Simulation summary

Compound  Symmetry  System  Method  Remark  Substitution energy [eV]
Ca2SnO4  Pbam  Y substituting for Ca, 1 in 8  PET-OMAD-S (machine-learned potential)  -  -0.8
tetragonal SrHfO$_{3}$  -  substitutional bromine on the oxygen site (6-fold site), 1 in 18  r2SCAN  doubtful  7.3
La$_{2}$CoPdC  No. 123  substitutional zinc on the palladium site, 1 in 6  r²SCAN-L  doubtful: it includes the strain energy of another functional's geometry  0.9
Al6C3N2  R-3m  Bi substituting for Al (next to 3 C), 1 in 18  LDA  doubtful: it includes the strain energy of another functional's geometry  6.6
SiSSe  No. 2  substitutional chlorine on the sulfur site, 1 in 12  rVV10  -  0.7
ScV$_{4}$Al$_{8}$  No. 139  substitutional zinc on the aluminum site (10-fold site), 1 in 16  TM  doubtful: it includes the strain energy of another functional's geometry  0.7
La$_{2}$FeIn$_{8}$  No. 123  substitutional manganese on the iron site, 1 in 4  r2SCAN  not the ground state  -0.5
CaTiNbIr$_{2}$  No. 119  substitutional barium on the calcium site, 1 in 5  PET-OMAD-S (machine-learned potential)  -  0.9
IrCu$_{2}$O$_{5}$  No. 15  substitutional nitrogen on the oxygen site (2-fold site), 1 in 30  PBEsol  -  2.7
Ir3Si  I4/mcm  In substituting for Ir (13-fold site), 1 in 24  r²SCAN+SOC  doubtful: it includes the strain energy of another functional's geometry  1.2
TaPd2  Immm  W substituting for Pd, 1 in 18  PBEsol  -  2.2
Ag5Se4  I4/m  Au substituting for Ag (6-fold site), 1 in 15  optPBE-vdW  doubtful: it includes the strain energy of another functional's geometry  0.1
2H-TaSe$_{2}$  No. 194  substitutional nitrogen on the selenium site, 1 in 16  HSE06+D3(BJ)  doubtful: the cell isn't fully relaxed  1.1
CaF2-type CoSi$_{2}$  -  substitutional cadmium on the cobalt site, 1 in 16  PET-OMat-S (machine-learned potential)  -  3.8
SrAl$_{2}$Te$_{4}$  No. 66  substitutional tin on the aluminum site, 1 in 8  PET-MAD-S 1.6+D3(BJ) (machine-learned potential)  -  1.4
Sr3Pt7Au2  C2/m  In substituting for Au, 1 in 6  PBEsol  -  -0.3